DFT results

Compound; Space group; Functional; Calculated Eg (direct) [eV]
MgSn(BO3)2; R-3; hybrid DFT (HSE06); 6.00